According to r2SCAN meta-GGA, orthorhombic H$_2$MoTa$_2$ (space group Imm2) has an E$_{compound}$ − E$_{competing}$ phases of 34 meV per atom and a DOS(E$_F$) of 0.26 per eV per atom.
According to HSE06 hybrid DFT, monoclinic GaGeMgN$_3$ (space group P2$_1$) has an E$_{compound}$ − E$_{competing}$ phases of 10 meV per atom.
At the r2SCAN+rVV10 level, orthorhombic HgIn$_5$Ni$_6$ (space group Pmm2) shows an E$_{compound}$ − E$_{competing}$ phases of 19 meV per atom and a DOS(E$_F$) of 0.39 per eV per atom.
At the r2SCAN+rVV10 level, tetragonal LaLiSb$_2$ (space group P4/nmm) shows an E$_{compound}$ − E$_{competing}$ phases of -30 meV per atom and a DOS(E$_F$) of 0.20 per eV per atom.
According to r2SCAN meta-GGA, orthorhombic BiF$_5$Hg$_2$ (space group Pmc2$_1$) has an E$_{compound}$ − E$_{competing}$ phases of 46 meV per atom.
At the r2SCAN meta-GGA level, hexagonal Li$_3$S (space group P6$_3$/m) shows an E$_{compound}$ − E$_{competing}$ phases of 112 meV per atom and a DOS(E$_F$) of 0.07 per eV per atom.
At the r2SCAN+rVV10 level, rhombohedral BeP$_2$Se$_6$Zn (space group R3) shows an E$_{compound}$ − E$_{competing}$ phases of 56 meV per atom.
According to r2SCAN+rVV10, trigonal Ga$_2$Ge$_2$Li (space group P3m1) has an E$_{compound}$ − E$_{competing}$ phases of 51 meV per atom and a DOS(E$_F$) of 0.32 per eV per atom.